Calculations on CH3CH(CH3)NCHCH3* → CH3CH(CH3)NCCH3* + H* on the Al-terminated NiAl(100) surface with harmonic transition-state theory on RPBE//rev-vdW-DF2 yield a log10 k_fwd (s⁻¹) at 200 °C of 10.1, a log10 k_fwd (s⁻¹) at 300 °C of 10.6, a log10 k_fwd (s⁻¹) at 400 °C of 11.1, a log10 of the reverse rate constant in s⁻¹ at 300 °C, per site at unit coverages of 8.1 and a log10 of the reactive uptake coefficient per gas-surface collision at T = 300 °C of 0.0.

Calculations on the surface reaction CHCHO(ads) + O(ads) → CHCO(ads) + OH(ads) on Rh(100) with harmonic transition-state theory on optB88-vdW//rev-vdW-DF2 (remark: the same calculation in rev-vdW-DF2 missed its lab check on barriers) yield a log10 k_fwd (s⁻¹ per site, unit coverages) at 200 °C of -2.8, a log10 k_fwd (s⁻¹ per site, unit coverages) at 300 °C of -0.1, a log10 k_fwd (s⁻¹ per site, unit coverages) at 400 °C of 1.9 and a log10 of the reverse rate constant in s⁻¹ at 300 °C, per site at unit coverages of -2.3.

With harmonic transition-state theory on optB88-vdW//rev-vdW-DF2, we obtain for the reaction Ru(acac)* → Ru(CH3C(O)CHC(CH2)O)* + H* on Al/Ru-terminated RuAl(110) (acac: acetylacetonate) (remark: the same calculation in rev-vdW-DF2 missed its lab check on barriers) a log10 k_fwd (s⁻¹) at 200 °C of 10.1, a log10 k_fwd (s⁻¹) at 300 °C of 10.5, a log10 k_fwd (s⁻¹) at 400 °C of 10.8 and a log10 of the reverse rate constant in s⁻¹ at 300 °C, per site at unit coverages of 7.2.

With harmonic transition-state theory on RPBE//rev-vdW-DF2, we obtain for the reaction Ir(Me-amd)(CO)2* → Ir(Me-amd)(CO)* + CO* on Ir(111) precovered with 1.9 Me-amd per nm² (1.61 nm² cell, Me-amd: N,N'-dimethylacetamidinate) (remark: may be too fast, as any rise to the separated fragments isn't counted; the reactant is unbound in this method, so this means little) a log10 k_fwd (s⁻¹) at 200 °C of 11.4, a log10 k_fwd (s⁻¹) at 300 °C of 11.6 and a log10 k_fwd (s⁻¹) at 400 °C of 11.8.

With harmonic transition-state theory on r2SCAN+rVV10//rev-vdW-DF2, we obtain for CHNH* → HCN* + H* on the Al-terminated Ni2Al3(10-11) surface (remark: the same calculation in rev-vdW-DF2 missed its lab check on barriers) a log10 k_fwd (s⁻¹) at 200 °C of -5.9, a log10 k_fwd (s⁻¹) at 300 °C of -2.5, a log10 k_fwd (s⁻¹) at 400 °C of -0.1 and a log10 of the reverse rate constant in s⁻¹ at 300 °C, per site at unit coverages of -1.9.

With harmonic transition-state theory on RPBE//rev-vdW-DF2, we obtain for the reaction HCHO* → CH2* + O* on Ru(0001) precovered with 11.8 F per nm² (1.02 nm² cell) (remark: the barrier may be far too high, as the path may not begin at the reactant's lowest pose) a log10 k_fwd (s⁻¹) at 200 °C of -14.2, a log10 k_fwd (s⁻¹) at 300 °C of -9.7, a log10 k_fwd (s⁻¹) at 400 °C of -6.4, a log10 of the reverse rate constant in s⁻¹ at 300 °C, per site at unit coverages of 0.6 and a log10 of the reactive sticking coefficient at 300 °C, neglecting site blocking by the layer of -23.2.

With harmonic transition-state theory on optB88-vdW//rev-vdW-DF2, we obtain for the reaction Cu(cyclo[CCH2CH2CHCHCH2CH2CH])* → Cu* + cyclo[CCH2CH2CHCHCH2CH2CH]* on Al/Cu-terminated θ-CuAl2(101) (remark: the same calculation in rev-vdW-DF2 missed its lab check on barriers; the saddle has no imaginary mode on a rigid slab; the saddle is mainly another motion than the bond's breaking) a log10 k_fwd (s⁻¹) at 200 °C of 9.7, a log10 k_fwd (s⁻¹) at 300 °C of 10.1, a log10 k_fwd (s⁻¹) at 400 °C of 10.3 and a log10 of the reverse rate constant in s⁻¹ at 300 °C, per site at unit coverages of 8.8.

With harmonic transition-state theory on optB88-vdW//rev-vdW-DF2, we obtain for the reaction SiCl2CH2CHCH2* → SiClCH2CHCH2* + Cl* on Ni/Si-terminated NiSi(010) (axes b < a < c) (remark: the same calculation in rev-vdW-DF2 missed its lab check on barriers) a log10 k_fwd (s⁻¹) at 200 °C of 9.5, a log10 k_fwd (s⁻¹) at 300 °C of 10.1, a log10 k_fwd (s⁻¹) at 400 °C of 10.5 and a log10 of the reverse rate constant in s⁻¹ at 300 °C, per site at unit coverages of 8.5.